Crystal  Space group  Case  Method  Lowest optical phonon frequency at Γ (imaginary shown as negative) [cm-1]
Ti5Al3  I4/mcm  -  EAM (force field)  35.50
tetragonal Fe-Co-Ga compound FeCo₂Ga  P4/mmm  -  PET-OMat-S (machine-learned potential)  124.3
cubic lutetium gallium nitride Lu₆Ga₂N  Fm3̄m  -  MACE-MPA-0 (machine-learned potential)  -25.85
tetragonal lead cadmium mercury selenide Pb₂CdHgSe₄  I4̄2m  -  PET-OMAD-S (machine-learned potential)  25.11
monoclinic Si  C2/m  (010) biaxial strain, ε∥ = +3.6%, ε⊥ = 0  r2SCAN  114.4
Fe5Pt4Ni  Pmmm  -  MACE-MPA-0 (machine-learned potential)  44.16
tetragonal Ag-Cd-Al compound Ag₄Cd₅Al  P4/mmm  -  MACE-MPA-0 (machine-learned potential)  19.59
tetragonal Ta-Os-Fe compound Ta₄OsFe₃  P4/mmm  -  PET-OMat-S (machine-learned potential)  98.54
Pt3Ni5  P4/mmm  -  EAM (force field)  53.01
monoclinic Mg-Pt-Al compound Mg₃Pt₂Al₄  C2/m  -  SevenNet-0 (machine-learned potential)  57.63
orthorhombic niobium tantalum vanadium germanide Nb₂TaVGe₂  Immm  -  PBEsol  96.51
tetragonal hafnium titanium nickel germanide HfTiNi₂Ge₄  P4mm  -  PBEsol  94.48